First-principles data

* α-cristobalite SiO2(101) with 4.9 single silanols per nm², surface O atom (bonded to Si, and to Sb of the adsorbate; 0.3 Å below the adsorbate-free surface's top heavy atom) beside the adsorbed product of the step O-SbCl2* + Te(SiMe3)2 → O-SbCl(Te(SiMe3))* + SiMe3Cl (earlier: SbCl3 binds at O-H and loses Cl as HCl), coverage 0.61 per nm²: r²SCAN ΔSCF on r²SCAN+rVV10 geometries (remark: its lab check passed, but had no case like this; the product may have lower forms; less sure, as electrons probably drifted into a level that the hole pulls down) O 1s core ionization energy (relative to the vacuum level of the surface with no adsorbate, calibrated using one experimental peak) 536.67 eV, O 1s chemical shift referenced to the substrate's own O 1s line -1.30 eV, core-hole screening contribution to the O 1s BE shift relative to the substrate signal -0.86 eV
* fluorinated monoclinic HfO2(-111), with 18.3 F per nm², O atom (bonded to Mo) of intact adsorbed MoOCl4, coverage 0.76 per nm²: PBEsol ΔSCF on r²SCAN+rVV10 geometries (remark: its lab check passed, but had no case like this; the surface is metastable, as it has a lower form) O 1s core ionization energy (relative to the vacuum level of the surface with no adsorbate, calibrated using one experimental peak) 537.94 eV, O 1s chemical shift referenced to the substrate's own O 1s line 0.10 eV
* bare amorphous Al2O3, surface O atom (bonded to 2 Al, and to W of the adsorbate; 0.1 Å below the adsorbate-free surface's top heavy atom) beside reacted WF6 (split into F5W (on Al and O) and F (on Al)), coverage 0.90 per nm²: PBEsol ΔSCF on r²SCAN+rVV10 geometries (remark: its lab check passed, but had no case like this; one small patch, and a learned potential made the glass; other products may be lower) O 1s core ionization energy (relative to the vacuum level of the surface with no adsorbate, calibrated using one experimental peak) 538.00 eV, O 1s chemical shift referenced to the substrate's own O 1s line 1.12 eV